* Li2PdAl (space group F-43m, no. 216): PBEsol formation enthalpy -0.51 eV per atom
* RhCoAl2 (space group P4/mmm, no. 123): r²SCAN (remark: doubtful: it includes the strain energy of another functional's geometry) formation enthalpy -0.87 eV per atom
* SnZrSi2O8 (space group I-4m2, no. 119): PBEsol formation enthalpy -2.73 eV per atom
* Zr2WC (space group P6_3/mmc, no. 194): PBEsol formation enthalpy -0.16 eV per atom
* SnSi5 (space group P31m, no. 157): LDA (remark: doubtful: it includes the strain energy of another functional's geometry) formation enthalpy 0.10 eV per atom
* Li2TaVO6 (space group R3, no. 146): TPSS (remark: doubtful: it includes the strain energy of another functional's geometry) formation enthalpy -2.47 eV per atom
* CoCuAl2 (space group P4mm): MACE-MPA-0 (machine-learned potential) formation enthalpy -0.22 eV per atom
* cubic SrF2 (space group Fm-3m): PBE+D3 formation enthalpy -3.96 eV per atom [expt.: formation enthalpy = -1214.6 kJ/mol (298 K)]